{"formula": "surface reaction CHC(CF3)O* + O* ⟶ CC(CF3)O* + OH* on the Rh(111) slab", "xc": "r²SCAN+rVV10//rev-vdW-DF2", "remark": "the same calculation in rev-vdW-DF2 missed its lab check; the slab's lower magnetic state isn't used", "activation barrier from reactants adsorbed at infinite separation [eV]": 1.50}
{"formula": "surface reaction Ru(CH2CHCHCH2)* + O* ⟶ Ru(CH2CHCHCH)* + OH* on the Ru(0001) slab", "xc": "RPBE//rev-vdW-DF2", "activation barrier from reactants adsorbed at infinite separation [eV]": 1.51}
{"formula": "reaction of adsorbed Cp with adsorbed atomic O to form adsorbed cyclo[CCHCHCHCH] and adsorbed OH on Mo(111)", "xc": "RPBE//rev-vdW-DF2", "remark": "the barrier may be far too high, as the path may not begin at the reactant's lowest pose", "activation barrier from reactants adsorbed at infinite separation [eV]": 1.12}
{"formula": "ALD surface step IrF6* + Si* → IrF5* + SiF* on Ir(111) with 7.8 nm⁻² of preadsorbed Si", "case": "surface cell area 1.03 nm²", "xc": "rev-vdW-DF2", "remark": "this method missed its lab check on clean surfaces' barriers; the surface itself rearranges; an adsorbed state may be short-lived; it may split as it lands; only an estimate, as no saddle converged; the top lies below the separated reactants or products", "activation barrier from reactants adsorbed at infinite separation [eV]": -0.91}